- (100)-oriented monoclinic CuAl₁₁ surface (C2/m, no. 12), 7.2 Å thick layer: DFT-r2SCAN calculated bandgap 0.00 eV
- Mo3B2 (P4/mbm), Al substituting for Mo (6-fold site), 1 in 18: DFT-PBEsol density of electronic states g(E) within roughly 0.4 eV on either side of the Fermi level 0.489 states/eV per atom
- (001)-oriented orthorhombic Y₂AgSe surface (Cmcm, no. 63), 6.2 Å thick layer: DFT-HSE06 WF 2.96 eV
- ZrI₂, Cl_{I} (site 1 of 2) in a sheet, 1 out of 24: r2SCAN+D3(BJ)-ATM EA 3.77 eV
- (11-20)-oriented rhombohedral Ca₂LuSbO₆ surface (R-3, no. 148), 8.6 Å thick layer: DFT-r2SCAN ionization energy 5.95 eV
- ordered K₀.₅Na₀.₅GeAs, (11-20)-oriented slab, around 8 angstroms thick, outermost sodium swapped out for indium: HSE12s calculated bandgap 0.92 eV
- tetragonal Ag₂₅Ge₂ (I4/mmm, no. 139), middle dopant–dopant configuration: OFR2 (remark: doubtful: it includes the strain energy of another functional's geometry) pair interaction energy (negative = attractive) 0.084 eV
- (110)-oriented tetragonal Mg₃Sc₄Rh surface (P4/mmm, no. 123), 11.5 Å thick layer: DFT-PBEsol (remark: doubtful) degree of spin polarisation around E_F 2.98 %